First-principles data

Task: estimate the r2SCAN+U result for Cr2O3 (space group Pbcn).
Answer: average volume of chromium atoms by Bader partitioning 7.8 Å3 and average volume of oxygen atoms by Bader partitioning 10.5 Å3